Simulation summary

We ran LAK on La6PbSn (P4/mmm, #123) and found that its density of states within about 0.4 eV of the Fermi energy is 1.194 states/eV per atom.
We ran DFT-LDA on yttrium incorporated on the europium sublattice in fluorite europium(II) fluoride (25% Y) and found that its density of states within about 0.4 eV of the Fermi energy is 0.255 states/eV per atom, its spin polarization near E_F is 46.09 %, its total magnetization of the cell is 21.62 μ_B and its largest local spin magnetic moment μ_spin is 6.857 μ_B.